{"formula": "hcp Pd", "sg": "P63/mmc", "xc": "GGA-PBEsol", "lowest optical phonon at the zone centre (negative if imaginary) [cm⁻¹]": 71.51}
{"formula": "sodium lanthanum tantalum oxide NaLaTa2O6", "sg": "#225", "xc": "MACE-MPA-0 (machine-learned potential)", "lowest optical phonon at the zone centre (negative if imaginary) [cm⁻¹]": -126.5}